{"formula": "SiF₂CH₃* → CH₃* + SiF₂* on Si-terminated tetragonal WSi₂(112)", "xc": "r²SCAN+rVV10//rev-vdW-DF2", "remark": "not checked against measurements", "reaction energy at infinite separation of the adsorbed species [eV]": -0.27}
{"formula": "Ni(cyclo[CCHCHCHCH])Cp adsorbed on Al/Ni-terminated NiAl(110)", "xc": "rev-vdW-DF2", "remark": "this method missed its lab check", "formation energy, ΔE_form, using solid Ni, CH₄ gas and H₂ gas as references [eV]": 11.06}
{"formula": "monoclinic β-Ga₂O₃ (C2/m) with 8.33% of the Ga atoms replaced by Si (3.2×10²¹ cm⁻³)", "case": "periodic array of neutral dopants, site beside 4 O, at the undoped r2SCAN lattice, no spin-orbit coupling", "xc": "LAK on r²SCAN geometries", "remark": "not checked against measurements", "carrier group velocity at the Fermi surface divided by that of the pristine host band, corrected for the array's zone folding": 0.98, "spectral weight retained by the unfolded band at E_F [%]": 95, "relative Si weight in the band's Fermi-surface states [%]": 1.6, "band weight on replaced host atom (undoped, at FS) [%]": 3.8}
{"formula": "B + Ti system (two neutral atoms in free space)", "case": "lowest electronic state found, spin-unrestricted", "xc": "scalar-relativistic r²SCAN", "total spin squared ⟨S²⟩ at an interatomic distance of 0.1 Å": 3.75, "total spin squared ⟨S²⟩ at an interatomic distance of 0.125 Å": 3.75, "total spin squared ⟨S²⟩ at an interatomic distance of 0.15 Å": 3.75, "total spin squared ⟨S²⟩ at an interatomic distance of 0.2 Å": 3.75, "total spin squared ⟨S²⟩ at an interatomic distance of 0.25 Å": 0.75, "total spin squared ⟨S²⟩ at an interatomic distance of 0.3 Å": 0.75}
{"formula": "amorphous LaAlO3", "case": "reaction La-O + NH3 → La-NH2 + H-O of one molecule with one La-O bond, at one 2.28 Å bond picked for a low transition state, with the attacked La bonded to 6 O, and the leaving O to 3 La at angles of 103° and 114° to the bond", "xc": "r²SCAN on r²SCAN+rVV10 geometries", "remark": "not checked against measurements; a learned potential made the glass; other bonds change too; the search is unsure in glasses with a metal", "ΔE(free molecule + empty glass → pre-reaction complex) [eV]": -0.61}
{"formula": "gaseous Zr(SiH3)Cl3⁻", "case": "doublet, anion of: trichloro(silyl)zirconium", "xc": "ωB97X-D3(BJ)", "ZPVE [eV]": 0.722, "harmonic wavenumber of the lowest-frequency vibration [cm⁻¹]": 45, "highest harmonic frequency ω_max [cm⁻¹]": 2116}
{"formula": "α-cristobalite SiO₂(101) with 4.9 single Si-OH groups per nm²", "case": "reaction O-SiMe3* + NH3 → O-H* + SiMe3(NH2) (inhibitor's displacement; following O-H* + SiMe3(NMe2) → O-SiMe3* + HNMe2; the grafted Si is bonded to one O of the surface), 1.63 nm² cell", "xc": "ωB97M-V//r²SCAN+rVV10", "remark": "not checked against measurements; a higher saddle may lie on the way", "ΔE‡ (from the adsorbed state) [eV]": 1.69, "saddle-point energy relative to the separated reactants [eV]": 1.04, "reverse barrier height with respect to the products in their adsorbed state [eV]": 0.78, "overall barrier height, largest energy difference between any state and a later, higher one, counting desorption [eV]": 1.72}
{"formula": "the reaction CH2C(CH)O* → CH2CCH* + O* on Si-terminated NiSi2(111)", "xc": "rev-vdW-DF2", "remark": "this method missed its lab check", "intrinsic activation energy of the surface step, from the adsorbed reactant [eV]": 1.19}
{"formula": "AlN(0001) with 0.75 ML NH₂ + 0.25 ML NH₃ on the surface Al atoms", "case": "reaction N-H* + HfCp2Me2 → N-Hf(C5H5)2Me* + CH4 (HfCp2Me2 = bis(cyclopentadienyl)dimethylhafnium), 1.00 nm² cell", "xc": "r²SCAN+rVV10", "remark": "this method missed its lab check on barriers; a higher saddle may lie on the way; an approximate top, which may be no true saddle; the polar slab has an unscreened field; the saddle may be that of another motion", "barrier height measured from the adsorbed state [eV]": 2.32, "E_TS − E(separated reactants) [eV]": 1.63}
{"formula": "RuAl", "sg": "Pm-3m", "case": "Ag migration by the vacancy mechanism, on Al's site, paired with a vacancy of Al, rich limits set by the pure elements or spontaneous vacancies, ignoring other compounds", "xc": "PBEsol on r²SCAN geometries", "remark": "the same calculation in r2SCAN missed its lab check; a structure wasn't relaxed in its final electronic state; a lower, disordered structure isn't counted; an upper bound; the vacancy wasn't relaxed in its final electronic state; diffusion in real samples may be far faster", "Q with thermal equilibrium vacancies (Ru-rich limit) [eV]": 5.66, "Q with thermal equilibrium vacancies (Al-rich limit) [eV]": 6.91}
{"formula": "single N-for-O substitution in an amorphous oxide with cation composition In:Ga:Zn = 1:1:4", "case": "charge 0, with N bonded to Zn at 1.91 Å, Zn at 1.95 Å, Zn at 1.96 Å, In at 2.19 Å", "xc": "r2SCAN", "remark": "a learned potential made the glass", "Bader charge q_Bader of that N [e]": -1.23}
{"formula": "regular near-interfacial C-C bond in SiO₂-on-4H-SiC model 4 (polar basal planes)", "case": "1.1 Å into the 4H-SiC from interface 1, the Si face, (0001), of 4H-SiC against SiO2, total charge 0, reaction: C-C + NH3 → C-NH2 + H-C", "xc": "r2SCAN", "remark": "one path at one site in one model; only H's modes are counted, with one too many at the saddle; not checked against measurements", "change in forward barrier height due to zero-point energy, for hydrogen [eV]": -0.004, "change in forward barrier height due to zero-point energy, deuterated [eV]": -0.003, "zero-point correction to the reverse barrier with hydrogen [eV]": 0.036, "zero-point shift of the backward barrier, ²H [eV]": 0.025, "zero-point energy contribution to ΔE of reaction, with hydrogen [eV]": -0.040, "zero-point energy correction to the reaction energy, with deuterium [eV]": -0.028}